Computed values

Rb2Sn2O3 (space group R-3m) / r2SCAN+rVV10 / formation energy -1.62 eV atom⁻¹
monoclinic RbAlS2 (space group C2/c) / GGA-PBE / average volume per atom 29.9 A^3/atom